DFT results

the reaction Ru(CH2CHCHCH2)* → Ru(CH2CHCHCH)* + H* on Ru(0001) precovered with 11.8 O per nm² (1.02 nm² cell) was studied in rev-vdW-DF2 (remark: this method puts whole depositions too far uphill), where its ΔrE for separately adsorbed species equals 0.83 eV.